Task: estimate the PBE0-D3(BJ)//ωB97X-D3(BJ) (ωB97X-V for some structures) result for the exit-channel complex of the gas-phase ReF<sub>6</sub> + H → ReF<sub>5</sub> + HF abstraction (total spin 1) (remark: not checked against measurements; strong spin-orbit coupling is left out).
Answer: relative enthalpy ΔH at 298 K (isolated reactants taken as zero) -226.6 kJ mol⁻¹

Q: What does ωB97M-V//ωB97X-D3(BJ) give for the product adduct in the gas-phase ligand-exchange reaction of InCl<sub>3</sub> with AlH<sub>3</sub> to give InHCl<sub>2</sub> and AlH<sub>2</sub>Cl (singlet state) (remark: not checked against measurements)?
A: The relative enthalpy ΔH at 298 K (isolated reactants taken as zero) is -204.4 kJ mol⁻¹.